| crystal | method | separation work [J m⁻²] | minimum interfacial distance [Å] | work function difference (Ag₃Sn minus Zr₅Te₄) [eV] |
|---|---|---|---|---|
| Pmmn Ag3Sn(001) on I4/m Zr5Te4(110) | r²SCAN+rVV10 | 1.07 | 2.94 | 0.77 |